ScTaO2S2 [R-3m, No. 166] / GGA-PBEsol / formation enthalpy: -1.8 eV per atom
Bi3SbS6, 2D sheet / LDA / formation enthalpy: -0.4 eV per atom
Ca3In2 [P4/mbm] / r²SCAN / formation enthalpy: -0.5 eV per atom
Al8Te2Se3S3 [P3m1] / revPBE+D3(BJ) / formation enthalpy: -0.6 eV per atom